{"formula": "SiC", "sg": "P63mc", "case": "F interstitial at the Si-core 30° basal Shockley partial dislocation, 4H polytype, Burgers vector 1/3⟨1-100⟩, line along ⟨11-20⟩, glide plane (0001), core structure: glide set, with its core atoms paired along the line, one defect per 12.3 Å of line", "xc": "r2SCAN", "remark": "this method missed its lab check in Si", "segregation energy from the bulk (charge state -1) to the dislocation core (charge state +1), Fermi level at mid-gap, sign chosen so that positive means attraction [eV]": 2.05, "dislocation binding energy of the defect with charge +1, positive if attractive [eV]": 3.62}